Computed values

Compound	Space group	Method	Remark	Pugh's ratio B/G	Longitudinal sound velocity [km s⁻¹]	Speed of sound (transverse waves) [km s⁻¹]	Debye-averaged speed of sound [km s⁻¹]	Θ$_{D}$ [K]	Minimal lattice thermal conductivity (k$_{min}$) [W/mK]
Ti$_{2}$Ta$_{2}$NbB$_{6}$	Cmmm	r2SCAN	metallic, and in good metals electrons carry most of the heat	1.18	8.03	5.06	5.57	760	2.1